1. Hg2MgSTe2 (Imm2, no. 44): PBEsol computed energy band gap 0.00 eV
2. orthorhombic perovskite BaPbO3: PET-OMAD-S (machine-learned potential) (remark: without LO-TO splitting) highest-frequency Γ mode without LO–TO splitting 576 cm^-1
3. zirconium niobium nitride (ZrNb7N8) (C2/m, no. 12): PBE unit-cell parameter a 20.74 angstrom, cell length b 3.115 angstrom, length of lattice vector c 5.465 angstrom, ρ 8.079 g/cm3, nearest-neighbor distance averaged over all atoms 2.199 angstrom, β (conventional cell) 96.33 deg
4. ordered In0.75Al0.25Sb0.5As0.5 (C2, no. 5): AM05 (remark: doubtful: it includes the strain energy of another functional's geometry) ΔHf -0.16 eV per atom
5. Li4VO4F (Cc, no. 9): r²SCAN largest local spin magnetic moment μ_spin 0.000 μ_B
6. zirconium molybdenum oxide (ZrMo2O8), 2D sheet, biaxial in-plane strain ε = +0.5%: PBE EA 5.56 eV
7. ordered Hg0.4Zn0.6S0.4Se0.6 (R3m, no. 160): Stillinger-Weber (force field) bulk modulus 68 GPa
8. ordered CuIn0.5Al0.5Te2 (I-4, no. 82), +2.4% strain along [110], no Poisson relaxation: PET-OMAD-S (machine-learned potential) strain energy Es 4.144 meV per atom, stress along the uniaxial loading direction (positive for tension) 1.927 GPa